Simulation summary

When NaSr2Y2Ge2O8(AsO4) in I41/acd is calculated with HSE06, the ΔEf is -2.56 eV atom⁻¹.